Calculated properties

[DFT (LDA)] MoNi6Si6 (P6/mmm), +2.4% biaxial strain in the (0001) plane, other dimensions held (remark: doubtful): DOS near EF (about ±0.4 eV) = 0.441 states/eV per atom
[DFT-PBEsol] HfPd6Ge3Si3 (P-6m2): DOS near EF (about ±0.4 eV) = 0.465 states/eV per atom